Simulation summary

cubic TiPH (F-43m)
functional: HSE06
remark: without LO-TO splitting
highest Γ-point phonon frequency: 420 cm^-1

monoclinic Pb3Sn3SeS5 (Cm), (100) biaxial strain, ε∥ = +1.5%, ε⊥ = 0
functional: r2SCANh
theoretical direct band gap: 1.486 eV